* LaMg₄Rh (Pmma): r2SCAN meta-GGA width of the energy range where the principal components of Re ε differ in sign 0.00 eV, ⟨ε_2^inter⟩ (800–2500 nm) 43
* Sc₂NbGa₃ (Cmmm): r2SCAN meta-GGA orbital-resolved DOS at E_F for Sc 3d (eV⁻¹ per Sc atom) 0.82, orbital-resolved DOS at E_F for Nb 4d (eV⁻¹ per Nb atom) 0.79, orbital-resolved DOS at E_F for Ga 4s (eV⁻¹ per Ga atom) 0.033, orbital-resolved DOS at E_F for Ga 4p (eV⁻¹ per Ga atom) 0.25
* Eu₂AgGa₇ (P-4m2): r2SCAN meta-GGA orbital-resolved DOS at E_F for Eu 5d (eV⁻¹ per Eu atom) 0.27, orbital-resolved DOS at E_F for Eu 4f (eV⁻¹ per Eu atom) 0.55, orbital-resolved DOS at E_F for Ag 4d (eV⁻¹ per Ag atom) 0.061, orbital-resolved DOS at E_F for Ga 4s (eV⁻¹ per Ga atom) 0.027, orbital-resolved DOS at E_F for Ga 4p (eV⁻¹ per Ga atom) 0.19
* NaLi₂GdBi₂ (P-3m1): r2SCAN meta-GGA principal component of the electric field gradient at the sodium site -0.185 ×10²¹ V/m², η_Q(Na) 0.01, Na quadrupolar coupling constant C_Q (absolute value) 0.466 MHz, highest Na NQR frequency 0.233 MHz, principal component of the electric field gradient at the lithium site 0.047 ×10²¹ V/m², η_Q(Li) 0.01
* MgPd₃Al₆ (P2₁/m): r2SCAN meta-GGA imaginary part of the dielectric constant due to interband transitions at 3 eV 18, imaginary part of the dielectric constant due to interband transitions at 5 eV 5.7
* PCl₃ (phosphorus(III) chloride) (Pnma): r2SCAN+rVV10 band gap pressure coefficient -279 meV/GPa, theoretical band gap volume deformation potential 2.47 eV, theoretical dE_g^dir/d ln V 1.77 eV, B 8.8 GPa
* Ac₂ZrN₂S₂ (I4/mmm): r2SCAN meta-GGA S quadrupolar coupling constant C_Q (absolute value) 1.10 MHz, highest S NQR frequency 0.551 MHz
* RbBiCoCl₆ (C2): r2SCAN+U+rVV10 shifted to the HSE06 gap zero-frequency electronic refractive index 1.81, high-frequency dielectric constant 3.28, refractive index n (λ = 589 nm) 1.86, birefringence in the long-wavelength limit 0.054, birefringence Δn at 589 nm 0.062, constringence 25
* CsPbMn2Cl8 (P-3): r2SCAN+U+rVV10 shifted to the HSE06 gap zero-frequency electronic refractive index 2.43, high-frequency dielectric constant 5.91, refractive index n (λ = 589 nm) 1.75, birefringence in the long-wavelength limit 0.299, birefringence Δn at 589 nm 0.286, direct absorption onset at α = 1 μm⁻¹ 0.82 eV
* NbP₃O₉ (Cc): r2SCAN meta-GGA 300 K effective density of valence-band states N_V 2.4e+20 per cm³, E(VB) − E(VB−1) in the spin channel of the valence-band maximum 0.00 eV
* Au₂GeBi (Pmmn): r2SCAN meta-GGA imaginary part of the dielectric constant due to interband transitions at 3 eV 12, imaginary part of the dielectric constant due to interband transitions at 5 eV 6.3
* CrNbSe₅ (P2₁/m): r2SCAN+rVV10 Nb quadrupolar coupling constant C_Q (absolute value) 19.4 MHz, highest Nb NQR frequency 3.22 MHz
* NdRh2Si2 (I4/mmm): r2SCAN meta-GGA shear modulus of elasticity 92.2 GPa, elastic modulus 230 GPa, Poisson ratio 0.25, theoretical density 7.96 g/cm³, B 150 GPa, universal anisotropy index (5G_V/G_R + K_V/K_R − 6) 0.36
* Cs₂Ag₂PaTe₄ (C222): r2SCAN+rVV10 shifted to the HSE06 gap zero-frequency electronic refractive index 2.31, high-frequency dielectric constant 5.34, refractive index n (λ = 589 nm) 2.46, birefringence in the long-wavelength limit 0.087, birefringence Δn at 589 nm 0.116, direct absorption onset at α = 1 μm⁻¹ 3.01 eV
* Ca₃ZrNb₂N₆ (C2/m): r2SCAN meta-GGA ΔE_f -1.50 eV per atom
* Li₄Ni₃Cr₃Te₂O₁₆ (Cm): r2SCAN+U 5p-projected electron count per Te site in the occupied bands 1.3, normalized first moment of the occupied Te 5p projected density of states about E_F -7.03 eV, 2p-projected electron count per O site in the occupied bands 5.1, normalized first moment of the occupied O 2p projected density of states about E_F -4.01 eV
* Sb₂Se₃ (antimony(III) selenide) (P2₁/m): r2SCAN+rVV10 conduction-band effective mass 0.21 m_0 [experiment: Sb2Se3 (Pnma): electron mass 2.2 m_e]
* BeBr2 (Ibam): r2SCAN+rVV10 band gap pressure coefficient -268 meV/GPa, theoretical band gap volume deformation potential 2.87 eV, theoretical dE_g^dir/d ln V 3.99 eV, B 10.7 GPa
* RbNaMoO₄ (P2₁/m): r2SCAN meta-GGA nearest-neighbour bond length d(Mo–O) 1.76 Å, nearest-neighbour bond length d(Na–O) 2.34 Å, nearest-neighbour bond length d(Rb–O) 2.77 Å
* GdVF₆ (Fm-3m): r2SCAN+U nearest-neighbour bond length d(V–F) 1.94 Å, nearest-neighbour bond length d(Gd–F) 2.22 Å
* C2H5Cd2N5O8S2 (P-1): HSE06 hybrid DFT theoretical energy band gap 4.18 eV
* Cr3RhN (Pm-3m): r2SCAN meta-GGA imaginary part of the dielectric constant due to interband transitions at 0.5 eV 77, imaginary part of the dielectric constant due to interband transitions at 0.75 eV 33, imaginary part of the dielectric constant due to interband transitions at 1 eV 32, imaginary part of the dielectric constant due to interband transitions at 1.25 eV 29, imaginary part of the dielectric constant due to interband transitions at 1.5 eV 31, imaginary part of the dielectric constant due to interband transitions at 2 eV 23
* Ca₂NiGe₃ (Fmmm): r2SCAN meta-GGA principal component of the electric field gradient at the nickel site 2.16 ×10²¹ V/m², η_Q(Ni) 0.43, Ni quadrupolar coupling constant C_Q (absolute value) 8.47 MHz, highest Ni NQR frequency 4.37 MHz
* Zr₄P₃S (R-3m): r2SCAN meta-GGA second-order elastic constant C11 231 GPa, second-order elastic constant C12 71.3 GPa, second-order elastic constant C13 94.8 GPa, second-order elastic constant C33 189 GPa, second-order elastic constant C44 100 GPa, second-order elastic constant C14 -36.3 GPa
* Mg7Ga5Sn (Imm2): r2SCAN meta-GGA unscreened Drude plasma energy 5.45 eV, minimum principal-axis bare plasma energy ħω_p,min 4.24 eV, energy of the lowest-lying plasmon 12.75 eV, plasmonic quality factor −ε_1/ε_2 at 633 nm 1.6, absorptance averaged over the solar spectrum in the opaque limit 16 %, daylight transmittance of a 10 nm film 15 %
* Ca₃Au₃Al (C2/m): r2SCAN meta-GGA unscreened Drude plasma energy 3.42 eV, minimum principal-axis bare plasma energy ħω_p,min 2.38 eV, energy of the lowest-lying plasmon 9.24 eV, plasmonic quality factor −ε_1/ε_2 at 633 nm 0.96, absorptance averaged over the solar spectrum in the opaque limit 33 %, daylight transmittance of a 10 nm film 41 %
* Y₂Sc₂CBi₂ (I4/mmm): r2SCAN meta-GGA average Bader charge of Y 1.60 e, average Bader charge of Sc 1.51 e, average Bader charge of C -2.32 e, average Bader charge of Bi -1.95 e
* MnRh5Zn2 (I4/mmm): r2SCAN meta-GGA maximum sphere-projected spin moment 3.70 Bohr magnetons
* Cs₂AuTaS₄ (Fddd): HSE06 hybrid DFT theoretical minimum vertical gap between the valence and conduction bands 3.36 eV, theoretical energy gap including spin-orbit interaction 3.11 eV, theoretical smallest same-k valence-to-conduction gap with SOC 3.29 eV
* Y3Au2Zn2Si4 (Immm): r2SCAN meta-GGA plasma energy ħω_p 3.47 eV, r.m.s. Fermi speed 4.83 ×10⁵ m/s, interconnect figure of merit ρλ 21.4 ×10⁻¹⁶ Ω m², minimum unscreened plasma frequency 2.44 eV, maximum Drude plasma frequency 3.99 eV, resistivity scaling figure of merit ρλ for the best axis 17.0 ×10⁻¹⁶ Ω m²
* ErV₂Ga₄ (I4/mmm): r2SCAN meta-GGA total magnetic moment μ_tot excluding 4f electrons 0.00 μB per formula unit
* Fe2Pd3Pt4 (C2/m): r2SCAN meta-GGA orbital-resolved DOS at E_F for Fe 3d (eV⁻¹ per Fe atom) 0.71, orbital-resolved DOS at E_F for Pd 4d (eV⁻¹ per Pd atom) 0.58, orbital-resolved DOS at E_F for Pt 5d (eV⁻¹ per Pt atom) 0.56